Simulation summary

| formula | symmetry | case | functional | remark | result |
|---|---|---|---|---|---|
| 1T-NbS2 | P-3m1 | - | r2SCAN+rVV10 | - | VLT (10 nm film) 56 % |
| tetragonal CoCuF6Fe | #102 | - | r2SCAN+U | - | root-mean-square displacement of iron perpendicular to the c axis at 298 K 0.090 angstrom |
| orthorhombic calcium diselenite (CaSe2O5) | #61 | substitutional C on the O site, site 8c at 0.21 0.21 0.01, in the growth that favours it most | r2SCAN with HSE06 band edges | further charges may be stable | ΔE_f(q = +3) with the Fermi energy at the VBM 1.52 eV |
| tetragonal Mg2SSe | #122 | - | DFT (r2SCAN) | - | largest linear electro-optic coefficient 0.11 pm/V; (n³r)_max 0.86 pm/V; largest n³r divided by the dielectric constant along the field 0.13 pm/V |
| heidornite (B5Ca3ClH2Na2O18S2) | - | at 300 K | DFT (r2SCAN) | - | lattice thermal conductivity (κ_l) along [100] 1.7 W/m·K |
| monoclinic CuNb3O8 | #14 | H interstitial defect | DD-RSH-CAM | further charges may be stable | (1+/0) thermodynamic transition level above the valence band edge 1.91 eV; (1+/0) thermodynamic transition level below the conduction band edge 0.63 eV |
| orthorhombic Fe6NiPd5 | #71 | - | r2SCAN+SOC | - | MAE/V 0.80 MJ/m³; magnetocrystalline anisotropy energy 0.11 meV per magnetic atom; μ₀H_K 1.3 T; hardness parameter κ 0.65; theoretical maximum energy product 469 kJ/m³ |
| hexagonal Al3MnPd2Ti3 | #189 | - | r2SCAN+SOC | - | MAE/V -0.29 MJ/m³; magnetocrystalline anisotropy energy -0.062 meV per magnetic atom |
| Cs3MnI5 | I4/mcm | - | r2SCAN+SOC | - | orbital moment μ_L of Mn for spins parallel to the c axis 0.027 μ_B; orbital moment μ_L of Mn for spins parallel to the a axis 0.029 μ_B |
| hexagonal FeSb2Sc3Zr3 | #189 | - | r2SCAN+SOC | - | orbital moment μ_L of Fe for spins parallel to the c axis 0.031 μ_B; orbital moment μ_L of Sc for spins parallel to the a axis 0.000 μ_B; orbital moment μ_L of Fe for spins parallel to the a axis 0.036 μ_B |
| tetragonal AsCuIn2S2 | #119 | - | DFT (r2SCAN) | - | rms vibrational amplitude of copper in the c direction at 298 K 0.152 angstrom; root-mean-square displacement of copper perpendicular to the c axis at 298 K 0.139 angstrom; rms vibrational amplitude of indium in the c direction at 298 K 0.117 angstrom; root-mean-square displacement of indium perpendicular to the c axis at 298 K 0.114 angstrom; rms vibrational amplitude of arsenic in the c direction at 298 K 0.106 angstrom; root-mean-square displacement of arsenic perpendicular to the c axis at 298 K 0.115 angstrom |
| tetragonal BCuHg2Se4 | #82 | - | HSE06+SOC | - | 300 K thermoelectric power (TEP) without doping -844 uV/K; 600 K thermoelectric power (TEP) without doping -422 uV/K; 900 K thermoelectric power (TEP) without doping -280 uV/K |
| interface between amorphous Ba0.8Zr0.2O1.2 and single-layer WSe2 | - | - | DFT (r2SCAN) | a learned potential made the glass; this method failed its lab check | density of the dielectric 5.089 g/cm3; gate dielectric optical permittivity ε_opt 3.545 |
| VOIBr2 | P-1 | - | r2SCAN+rVV10 | - | energy above the convex hull 108 meV/atom; cohesive energy per atom 3.65 eV atom⁻¹; density 4.58 g/cm3; formation energy with SOC -1.206 eV atom⁻¹ |
| orthorhombic lead(II) sulfide (PbS) | #63 | - | HSE06+SOC | - | σ_bb/τ at zero doping and T = 600 K 2.3e-05 ×10¹⁸ per Ω m s |
| Cd(0001) bonded to Al2O3(0001) (corundum type) | - | - | r2SCAN+rVV10 | this method failed a lab check: a work of adhesion's change between two substrates | wetting angle θ 58 ° |